DFT results

Within HSE06 hybrid DFT, P on the N site in AlN (charge +3, spin 1/2, about C1 symmetry, nucleus: Al with 3 N at 1.83 to 1.85 Å and 1 P at 2.51 Å, 2.51 Å from the atom with the most spin) (remark: a lower, rearranged state exists) is found to have an e²qQ/h of ²⁷Al of 21.7 MHz, an asymmetry of the EFG tensor of 0.18, an integrated spin magnetization in the atom's Voronoi volume of 0.061 electrons, a Np↑ − Np↓ in the atom's PAW sphere of 0.014 electrons and a Nd↑ − Nd↓ in the atom's PAW sphere of 0.009 electrons.